Simulation summary

When Pb3CdSe4 (space group R-3m) is calculated with r2SCAN+rVV10, the bulk modulus is 59 GPa.

We ran r2SCAN, from the Fermi surface on Nb3Ni (space group Pm-3n) and found that its mean plasma frequency is 3.19 eV.